transition-state theory on rev-vdW-DF2//r²SCAN+rVV10 predicts that tetrakis(dimethylamido)zirconium adsorbed on a full inhibitor layer of (dimethylamino)trimethylsilane (bound by SiMe3(NMe2) + H* → SiC3H9* + C2H7N; 2.8 per nm²), less one molecule per cell, on a-SiO2 with an OH site density of 4.1 sites/nm² (10 Pa gas pressure, 1.45 nm² cell) (remark: not checked against measurements; one patch of a glass that a learned potential made; the slab has a lower form; with estimated vibrations) has a lg θeq for molecular adsorption at 250 °C, with no reactions considered of -9.3.